DFT results

With DFT-PBEsol, we obtain for a neutral Mg monovacancy (V_{Mg}) (site 2 of 2) in Mg5ZnO6 (P31m) (36-atom supercell, referenced to the pure elements) an energy of formation of 8.58 eV.

Calculations on neutral F at an interstitial site (F_{i}) in Ga2Al3As5 (Cm) (30-atom supercell, referenced to the pure elements) with DFT (LDA) (remark: doubtful: it includes the strain energy of another functional's geometry) yield an energy of formation of -3.02 eV.

Calculations on a neutral O monovacancy (V_{O}) (site 3 of 6) in MgCd3Zn2O6 (P3m1) (36-atom supercell, referenced to the pure elements) with DFT-r2SCAN yield an energy of formation of 3.61 eV.

Calculations on a neutral O vacancy (next to 2 Mo) in MoO3 (Pnna) (32-atom cell, Mo-rich) with DFT-PBEsol yield an energy of formation of 1.17 eV.

With DFT-PBE, we obtain for a neutral Te monovacancy (V_{Te}) in a sheet of Sc2SeTe2 (35-atom supercell, referenced to the pure elements) (remark: doubtful) an energy of formation of 2.25 eV.

Calculations on neutral O at an interstitial site (O_{i}) in IrRhPt6 (P-6m2) (24-atom supercell, referenced to the pure elements) with DFT-PBEsol yield an energy of formation of 1.86 eV.

With DFT-PBEsol, we obtain for a neutral Al-on-As antisite (next to 2 Al and 2 Ga) in Ga2Al2PAs3 (P-4m2) (under +0.5% of biaxial strain in the (001) plane (on the ordered crystal's own axes), 32-atom cell, from the pure elements) (remark: doubtful) an energy of formation of 2.92 eV.

With DFT-PBEsol, we obtain for a neutral H interstitial in W3Ag (Pm-3m) (32-atom cell, W-rich) an energy of formation of -0.13 eV.

Calculations on neutral H at an interstitial site (H_{i}) in GeSiO4 (Pc) (24-atom supercell, referenced to the pure elements) with PBE+D3(BJ) (remark: doubtful: it includes the strain energy of another functional's geometry) yield an energy of formation of 1.37 eV.

With PET-OMat-S+D3(BJ) (machine-learned potential), we obtain for neutral Cl on the I site (Cl_{I}) (site 2 of 3) in Ag4ClI3 (P3m1) (32-atom supercell, referenced to the pure elements) an energy of formation of -0.38 eV.

With DFT-PBE, we obtain for a neutral Zr vacancy (next to 4 C and 2 N) in Zr2CN (P4/mmm) (32-atom cell, from the pure elements) (remark: doubtful: it includes the strain energy of another functional's geometry) an energy of formation of 6.42 eV.

With DFT-PBE, we obtain for neutral Co on the Ni site (Co_{Ni}) in NiCo2S4 (I41/amd) (28-atom supercell, referenced to the pure elements) an energy of formation of 0.20 eV.